DFT results

Formula & Symmetry & Method & Result & experiment \\
\hline
LaRu$_3$Ge$_2$ & P6/mmm & r2SCAN & density ρ 9.27 g/cm³; energy relative to the most stable decomposition products 154 meV/atom; E$_{coh}$ 5.56 eV atom⁻¹; density of states at the Fermi level 0.62 per eV per atom & - \\
ordered K$_{0.5}$Na$_{0.5}$H & R$\bar{3}$m & r2SCAN & density ρ 1.48 g/cm³; energy relative to the most stable decomposition products 36 meV/atom & - \\
SrMg5Sb2As2 & P-3m1 & r²SCAN+rVV10 & density ρ 3.95 g/cm³; energy relative to the most stable decomposition products 39 meV/atom; E$_{coh}$ 3.09 eV atom⁻¹ & - \\
CaScPt$_2$ & Fm$\bar{3}$m & PBEsol & density ρ 10.68 g/cm³; density of states at the Fermi level 0.45 per eV per atom & - \\
NaSbS$_2$ (sodium antimony disulfide) & Pm & optB86b-vdW & density ρ 3.64 g/cm³ & NaSbS2 (β, NaCl type, high-temperature modification, Fm-3m): density 3.6 g/cm³ (X-ray density) \\
HgPt$_4$Se$_2$S$_3$ & C2/c & r²SCAN+rVV10 & density ρ 10.15 g/cm³; E$_{coh}$ 4.39 eV atom⁻¹ & - \\
TaW$_2$H$_8$ & P4/mmm & r2SCAN & density ρ 11.75 g/cm³; E$_{coh}$ 3.76 eV atom⁻¹; density of states at the Fermi level 0.195 per eV per atom & - \\
K$_2$LaO(AsO$_4$) & Ima2 & r2SCAN & density ρ 4.14 g/cm³; E$_{coh}$ 4.85 eV atom⁻¹ & - \\
HoMo6Se6S2 & R-3 & r²SCAN+rVV10 & density ρ 7.23 g/cm³; energy relative to the most stable decomposition products -7 meV/atom; density of states at the Fermi level 0.43 per eV per atom & - \\
SrZnSb$_2$ & P4/nmm & r2SCAN & density ρ 5.88 g/cm³; energy relative to the most stable decomposition products -2 meV/atom; E$_{coh}$ 2.77 eV atom⁻¹; density of states at the Fermi level 0.13 per eV per atom & - \\
orthorhombic silicon diphosphide & Pnma & r2SCAN & density ρ 2.32 g/cm³; E$_{coh}$ 3.97 eV atom⁻¹ & - \\
TlSn$_2$Se$_2$Cl & Pmn2$_1$ & optB86b-vdW & density ρ 6.17 g/cm³; energy relative to the most stable decomposition products 23 meV/atom & - \\
ZnBeBr4 & I-4 & r2SCAN & density ρ 3.90 g/cm³; energy relative to the most stable decomposition products 4 meV/atom; E$_{coh}$ 2.86 eV atom⁻¹ & - \\
Li2Ca2(CO3)3 & Amm2 & r2SCAN & density ρ 2.48 g/cm³; energy relative to the most stable decomposition products 28 meV/atom; E$_{coh}$ 5.74 eV atom⁻¹ & - \\
NbVAs & Pnma & r2SCAN & density ρ 7.98 g/cm³; energy relative to the most stable decomposition products -14 meV/atom; E$_{coh}$ 5.30 eV atom⁻¹; density of states at the Fermi level 0.64 per eV per atom & - \\
LiCa$_2$NF$_2$ & Immm & r2SCAN & density ρ 2.68 g/cm³; energy relative to the most stable decomposition products 46 meV/atom; E$_{coh}$ 4.57 eV atom⁻¹ & - \\